Calculated properties

low-density a-InGaZnO4 (ρ = 5.53 g/cm³), O atom (of a hydroxyl; neighbours Zn at 1.94 Å (which has 4 O), Ga at 2.02 Å (5 O); H at 0.964 Å; 0.96 Å from the defect) at interstitial H (charge -1; as a hydroxyl; nearest metals Zn at 2.4 Å, Zn at 2.4 Å, Ga at 2.5 Å, In at 2.9 Å and Ga at 2.9 Å)
functional: HSE06 ΔSCF on r²SCAN geometries
remark: a learned potential made the glass; metals trap two of the electrons, and in HSE06 such forms are almost never as stable as charge +1; includes a lasting rearrangement of the glass; without the cell's charged background, about 0.2 eV higher per unit of positive charge
O 1s core-level shift (CLS) from the mean O binding energy in the pristine film: 1.20 eV

hydroxyl-covered monoclinic HfO2(-111) with OH densities of 2.3 nm⁻² (terminal) and 2.3 nm⁻² (bridging), O atom (in F4HMoO; bonded to H and Mo, and to Hf of the surface) of the adsorbed product of the step O-MoF5* + H2O → O-MoF4(OH)* + HF (earlier: MoF6 binds at O-H and loses F as HF), θ = 0.76 nm⁻²
functional: PBEsol ΔSCF on r²SCAN+rVV10 geometries
remark: not checked against measurements; the product may have lower forms
XPS chemical shift of O 1s vs. O bonded to 2 H in H2O(g): -2.26 eV

o-Hf0.5Zr0.5O2(100) on a-SiO2, O atom (bonded to 2 Hf at 1.99 to 2.54 Å and 1 Zr at 2.04 Å; 2.7 Å from the defect's centre; 3.1 Å into the orthorhombic Hf0.5Zr0.5O2 from the interface) at an O vacancy (charge -2; 5.7 Å into the orthorhombic Hf0.5Zr0.5O2 from the interface) in a stack
functional: HSE06 ΔSCF
remark: atoms' shifts narrowly missed their lab check; one small model of the interface; the alloy is an ordered stand-in
XPS binding-energy shift of O 1s from the same atom's defect-free value: -0.34 eV

C [Fd-3m], Ge on C's site next to O on C's site, charge -2, atom: O with 1 C at 1.26 Å and 1 Ge at 1.70 Å, part of the defect
functional: r²SCAN ΔSCF
remark: such values missed their lab check
O 1s core-level shift with respect to the oxygen interstitial in the 0 charge state: -4.13 eV
initial-state O 1s binding-energy shift with respect to the O interstitial with charge 0: -3.57 eV
core-hole screening contribution to the O 1s binding-energy shift with respect to the oxygen interstitial with charge 0: -0.56 eV